Computed values

| crystal | symmetry | theory | remark | ΔH$_{mix}$ relative to In$_{3}$GaO$_{6}$ (R3) and Al$_{3}$GaO$_{6}$ (R3) [meV per atom] |
|---|---|---|---|---|
| rhombohedral Al$_{2}$InGaO$_{6}$ | R3 | LAK | doubtful: it includes the strain energy of another functional's geometry | 41.71 |
| rhombohedral AlIn$_{2}$GaO$_{6}$ | R3 | LAK | doubtful: it includes the strain energy of another functional's geometry | 32.03 |